DFT results

porous organosilicate glass (SiCOH) with two methyl groups to three Si (modelled as Si27C18O45H54), one H2 molecule by rev-vdW-DF2 on r²SCAN+rVV10 geometries (remark: not checked against measurements; the glass is a bond-switching model; in some cells a lower path may be missing, or the gas only turns or shifts at the saddle, or the top is approximate, as no saddle converged, or one of the path's saddles is unconfirmed, so the barrier may be too low) -> permeation energy barrier ΔE$_{perm}$ (top of the easiest pathway through the glass, with the free gas as zero), median value for 5 cells -0.06 eV, median of E$_{TS}$ − E$_{min}$ for diffusion over 5 cells (TS: highest point of the easiest path through the glass, min: lowest-energy site) 0.04 eV
P2O5-SiO2 glass with an atomic ratio Si:P of 8:1 (model composition Si$_{32}$P$_4$O$_{74}$), one Kr atom, passing through a ring of 9 Si, 1 P and 10 O at one periodic cell's bottleneck, centred 2.29 Å from the nearest atom of the undisturbed structure, closest contact 2.78 Å between Kr of the gas and O of the glass by r²SCAN+rVV10 (remark: not checked against measurements; the glass is a bond-switching model) -> bottleneck energy of the easiest permeation path through the glass, relative to the permeant in vacuum 1.52 eV, diffusion activation energy E$_D$ (maximum along the most favourable pathway through the glass, measured from the most stable site) 1.52 eV, ΔZPE (permeation barrier) 0.02 eV
amorphous SiO$_2$ (low density), one triplet O2 molecule, single-cell bottleneck, ring: 9 Si + 9 O, centre to nearest atom of unperturbed glass: 2.63 Å, shortest contact: O–O 2.74 Å by r²SCAN+rVV10 (remark: not checked against measurements; the glass is a bond-switching model; the search can miss sites where the gas takes an electron or reacts) -> bottleneck energy of the easiest permeation path through the glass, relative to the permeant in vacuum -0.12 eV, diffusion activation energy E$_D$ (maximum along the most favourable pathway through the glass, measured from the most stable site) 0.13 eV, ΔZPE (permeation barrier) 0.02 eV
amorphous phase of Si$_2$N$_2$O, one He atom, passing through a ring of 7 Si, 6 N and 1 O at one periodic cell's bottleneck, centred 1.91 Å from the nearest atom of the undisturbed structure, closest contact 2.04 Å between He of the gas and O of the glass by PBE0-D3(BJ) on r²SCAN+rVV10 geometries (remark: not checked against measurements; a learned potential made the glass) -> bottleneck energy of the easiest permeation path through the glass, relative to the permeant in vacuum 0.88 eV, diffusion activation energy E$_D$ (maximum along the most favourable pathway through the glass, measured from the most stable site) 0.81 eV
amorphous phase of Al$_2$O$_3$, one N2 molecule, bottleneck geometry for a single cell: centre to nearest atom of the empty glass 0.73 Å, shortest guest–glass separation N···O 1.95 Å by PBE0-D3(BJ) on r²SCAN+rVV10 geometries (remark: not checked against measurements; a learned potential made the glass; bonds of the glass change; for the intact gas, which may also react with the glass; the gas is partly an ion, which semilocal DFT favours; one of the path's saddles is unconfirmed, so the barrier may be too low; a lower path may be missing) -> bottleneck energy of the easiest permeation path through the glass, relative to the permeant in vacuum 5.05 eV, diffusion activation energy E$_D$ (maximum along the most favourable pathway through the glass, measured from the most stable site) 4.37 eV
Si$_{42}$C$_{10}$O$_{64}$ model of amorphous silicon oxycarbide containing 9 at.% carbon and no hydrogen, one N2 molecule, passing through a ring of 10 Si, 1 C and 9 O at one periodic cell's bottleneck, centred 2.35 Å from the nearest atom of the undisturbed structure, closest contact 2.56 Å between N of the gas and O of the glass by PBE0-D3(BJ) on r²SCAN+rVV10 geometries (remark: not checked against measurements; the glass is a bond-switching model; for the intact gas, which may also react with the glass) -> bottleneck energy of the easiest permeation path through the glass, relative to the permeant in vacuum 0.62 eV, diffusion activation energy E$_D$ (maximum along the most favourable pathway through the glass, measured from the most stable site) 0.94 eV
hydrogenated a-C containing 36 atom % H (C$_{96}$H$_{54}$ supercell), one Ne atom, bottleneck of one supercell, 21-atom C ring, centered 1.44 Å from the nearest atom of the pristine host, shortest guest–host distance 1.91 Å for Ne···H by r²SCAN on r²SCAN+rVV10 geometries (remark: not checked against measurements; the glass is a bond-switching model) -> bottleneck energy of the easiest permeation path through the glass, relative to the permeant in vacuum 0.79 eV, diffusion activation energy E$_D$ (maximum along the most favourable pathway through the glass, measured from the most stable site) 0.84 eV
amorphous phase of TiO$_2$, one H2 molecule, at one cell's limiting aperture, a ring window of 5 Ti and 5 O atoms, centered 1.11 Å from the closest atom of the undeformed glass, nearest contact H–O 1.98 Å by PBE0-D3(BJ) on r²SCAN+rVV10 geometries (remark: not checked against measurements; a learned potential made the glass; for the intact gas, which may also react with the glass) -> bottleneck energy of the easiest permeation path through the glass, relative to the permeant in vacuum 1.40 eV, diffusion activation energy E$_D$ (maximum along the most favourable pathway through the glass, measured from the most stable site) 1.30 eV
Si$_{22}$C$_{22}$O$_{33}$H$_{66}$ supercell representing low-k OSG (SiCOH) with one terminal methyl per Si, one H2 molecule, at the limiting aperture of a single model cell, centered 1.32 Å from the closest atom of the undeformed glass, with a nearest contact of 2.02 Å from diffusant H to network H by rev-vdW-DF2 on r²SCAN+rVV10 geometries (remark: not checked against measurements; the glass is a bond-switching model) -> bottleneck energy of the easiest permeation path through the glass, relative to the permeant in vacuum 0.32 eV, diffusion activation energy E$_D$ (maximum along the most favourable pathway through the glass, measured from the most stable site) 0.41 eV
amorphous hydrogenated silicon nitride (SiN:H) with 20 atomic percent hydrogen (simulation cell Si$_{44}$N$_{62}$H$_{26}$), one H2O molecule, at the limiting aperture of a single model cell, centered 0.76 Å from the closest atom of the undeformed glass, with a nearest contact of 1.76 Å from diffusant H to network H by PBE0-D3(BJ) on r²SCAN+rVV10 geometries (remark: not checked against measurements; the glass is a bond-switching model; for the intact gas, which may also react with the glass; the gas reacts beyond the saddle) -> bottleneck energy of the easiest permeation path through the glass, relative to the permeant in vacuum 2.57 eV, diffusion activation energy E$_D$ (maximum along the most favourable pathway through the glass, measured from the most stable site) 3.43 eV
borophosphosilicate glass with a 3:2:14 molar ratio of boron to phosphorus to silicon (model composition Si$_{28}$B$_6$P$_4$O$_{75}$), one Xe atom, bottleneck geometry for a single cell: centre to nearest atom of the empty glass 1.57 Å, shortest guest–glass separation Xe···O 2.83 Å by r²SCAN+rVV10 (remark: not checked against measurements; the glass is a bond-switching model; a lower path may be missing) -> bottleneck energy of the easiest permeation path through the glass, relative to the permeant in vacuum 2.41 eV, diffusion activation energy E$_D$ (maximum along the most favourable pathway through the glass, measured from the most stable site) 2.43 eV, ΔZPE (permeation barrier) 0.02 eV
amorphous organosilicate dielectric (SiCOH) averaging 0.33 methyl groups per silicon atom (simulated as Si$_{30}$C$_{10}$O$_{55}$H$_{30}$), one CO2 molecule, bottleneck geometry for a single cell: centre to nearest atom of the empty glass 1.24 Å, shortest guest–glass separation C···H 2.37 Å by PBE0-D3(BJ) on r²SCAN+rVV10 geometries (remark: not checked against measurements; the glass is a bond-switching model; one of the path's saddles is unconfirmed, so the barrier may be too low) -> bottleneck energy of the easiest permeation path through the glass, relative to the permeant in vacuum 0.26 eV, diffusion activation energy E$_D$ (maximum along the most favourable pathway through the glass, measured from the most stable site) 0.63 eV